## one O2 molecule on free-standing nanoporous monolayer h-BN (one six-atom ring removed, 6 rim atoms each terminated by one H), at the transition state for passing through
r2SCAN+rVV10 results
remark: the molecule can also react with the sheet
calculated band gap at Γ for a periodic sheet of 72 atoms: 1.06 eV

## one Xe atom on free-standing monolayer h-BN with a ten-atom hole (two fused rings) whose 8 rim atoms each carry one H, the relaxed defect's two sides differ, and one is called the upper, in its physisorption well on the way out below
HSE06-D3(BJ) on r2SCAN+rVV10 geometries results
calculated band gap at Γ for a periodic sheet of 94 atoms: 5.63 eV

## one He atom on free-standing pristine monolayer 1T-HfS2, in its physisorption well
r2SCAN+rVV10 results
calculated band gap at Γ for a periodic sheet of 48 atoms: 1.63 eV

## one H2O molecule on free-standing monolayer 1H-WS2 with two S vacancies, one in each face and as close as they can be, in its physisorption well
HSE06-D3(BJ) on r2SCAN+rVV10 geometries results
remark: the molecule can also react with the sheet
calculated band gap at Γ for a periodic sheet of 79 atoms: 1.80 eV